Computed values

| Compound | System | Theory | Remark | Result |
|---|---|---|---|---|
| polar Pca2₁ phase of ZrO₂ with 6.25 cat.% La and 6.25 cat.% Nb | Zr₂₈La₂Nb₂O₆₄ SQS (one configuration), (001) film, in-plane strain -2% biaxial, single domain, long axis labelled 1, polarization axis labelled 3 with its sense taken from the fluorite parent | LDA | not checked against measurements | elastic modulus C11 426 GPa; elastic modulus C22 393 GPa; elastic modulus C33 395 GPa; elastic modulus C23 158 GPa; elastic modulus C13 155 GPa; elastic modulus C12 201 GPa |
| Y-doped wurtzite Al₀.₆₇Sc₀.₃₃N with Y on 16.7% of cation sites | single-domain (0001) epitaxial film, +1% biaxial strain, alloy modeled by one Al₂₄Sc₁₆Y₈N₄₈ SQS | r2SCAN | not checked against measurements | elastic modulus C11 250 GPa; elastic modulus C12 141 GPa; elastic modulus C13 124 GPa; elastic modulus C33 158 GPa; elastic modulus C44 102 GPa |
| B-doped wurtzite AlN with B on 25% of cation sites | no applied stress, one SQS realization with cell contents Al₃₆B₁₂N₄₈, uniformly poled (one domain) | PBEsol | not checked against measurements | elastic modulus C11 427 GPa; elastic modulus C12 149 GPa; elastic modulus C13 118 GPa; elastic modulus C33 382 GPa; elastic modulus C44 125 GPa |
| wurtzite Al₀.₇₅Sc₀.₂₅N doped with O (6.25% of anion sites), charge-compensated by cation vacancies (2.08% of cation sites) | single-domain (0001) epitaxial film, -1% biaxial strain, alloy modeled by one Al₃₅Sc₁₂N₄₅O₃ SQS | PBEsol | not checked against measurements | elastic modulus C11 307 GPa; elastic modulus C12 150 GPa; elastic modulus C13 121 GPa; elastic modulus C33 251 GPa; elastic modulus C44 87 GPa |
| wurtzite ZnO with Mg on 50% of the cation sites, with the dopants filling whole columns along c | stress-free, Zn24Mg24O48 cell, single domain | HSE06 | not checked against measurements | elastic modulus C11 208 GPa; elastic modulus C12 111 GPa; elastic modulus C13 98 GPa; elastic modulus C33 187 GPa; elastic modulus C44 50 GPa |
| wurtzite-type AlN with magnesium substituted on 16.7% and zirconium on 16.7% of the cation sites | single-domain (0001) epitaxial film, -3% biaxial strain, alloy modeled by one Al₃₂Mg₈Zr₈N₄₈ SQS | r2SCAN+rVV10 | not checked against measurements | elastic modulus C11 332 GPa; elastic modulus C12 162 GPa; elastic modulus C13 124 GPa; elastic modulus C33 310 GPa; elastic modulus C44 77 GPa |
| polar Pca2₁ phase of ZrO₂ with 3.12 cat.% Ca and 3.12 cat.% Mo | at zero stress, single quasirandom Zr₃₀CaMoO₆₄ supercell without domain walls, tensor axes: 1 long axis, 3 along P (P = 0 in fluorite) | PBEsol | not checked against measurements | elastic modulus C11 327 GPa; elastic modulus C22 356 GPa; elastic modulus C33 346 GPa; elastic modulus C23 118 GPa; elastic modulus C13 99 GPa; elastic modulus C12 128 GPa |
| polar Pca2₁ phase of ZrO₂ with 6.25 cat.% Sc and 6.25 cat.% Nb | at zero stress, single quasirandom Zr₂₈Sc₂Nb₂O₆₄ supercell without domain walls, tensor axes: 1 long axis, 3 along P (P = 0 in fluorite) | r2SCAN | not checked against measurements | elastic modulus C11 335 GPa; elastic modulus C22 380 GPa; elastic modulus C33 375 GPa; elastic modulus C23 123 GPa; elastic modulus C13 94 GPa; elastic modulus C12 126 GPa |
| wurtzite AlN with Ca on 16.7% of the cation sites and Hf on 16.7% of the cation sites | (0001) film at +2% biaxial strain, one quasi-random Al32Ca8Hf8N48 cell, single domain | r2SCAN | not checked against measurements | elastic modulus C11 254 GPa; elastic modulus C12 115 GPa; elastic modulus C13 107 GPa; elastic modulus C33 190 GPa; elastic modulus C44 94 GPa |
| B-doped wurtzite GaN with B on 2.08% of cation sites | no applied stress, one SQS realization with cell contents Ga₄₇BN₄₈, uniformly poled (one domain) | LDA | not checked against measurements | elastic modulus C11 371 GPa; elastic modulus C12 139 GPa; elastic modulus C13 101 GPa; elastic modulus C33 414 GPa; elastic modulus C44 98 GPa |
| Pca2_1 ZrO₂:Ge with 6.25% Ge on the cation sublattice and 3.12% uncompensated O vacancies on the O sublattice | at zero stress, single quasirandom Zr₃₀Ge₂O₆₂ supercell without domain walls, tensor axes: 1 long axis, 3 along P (P = 0 in fluorite) | LDA | not checked against measurements | elastic modulus C11 304 GPa; elastic modulus C22 312 GPa; elastic modulus C33 287 GPa; elastic modulus C23 80 GPa; elastic modulus C13 62 GPa; elastic modulus C12 99 GPa |
| Mg-doped wurtzite BeO with Mg on 16.7% of cation sites | no applied stress, one SQS realization with cell contents Be₄₀Mg₈O₄₈, uniformly poled (one domain) | LDA | not checked against measurements | elastic modulus C11 370 GPa; elastic modulus C12 138 GPa; elastic modulus C13 119 GPa; elastic modulus C33 362 GPa; elastic modulus C44 115 GPa |